Computed values

NbAl3 (space group I4/mmm), P migration by the interstitial mechanism, in the fastest direction, within the (001) plane, under 1 bar each of PH3 and H2, as if the solution stayed dilute and no compound formed by r2SCAN + harmonic transition-state theory (remark: not checked against measurements) -> log10 of the permeability in atoms/(m s) (100 °C) -41.7, log10 of the permeability in atoms/(m s) (400 °C) -12.7, log10 of the permeability in atoms/(m s) (800 °C) 0.9